rVV10 run on C8H7BrSe2 in P-1 finished: CBM effective mass = 2.29 m0
r2SCAN+D3(BJ) run on O6Te2Zr in P-3m1 finished: CBM effective mass = 0.85 m0